We ran ωB97X-D3(BJ) on gaseous AlH(OMe) (name: hydrido(methoxo)aluminium) and found that its zero-point energy EZP is 1.297 eV, its harmonic frequency of the softest vibrational mode is 79 cm⁻¹ and its highest ν_harm is 3103 cm⁻¹.
When gaseous SiF3(OiPr) (name: trifluoro(isopropoxy)silane) is calculated with ωB97X-D3(BJ), the zero-point energy EZP is 2.980 eV.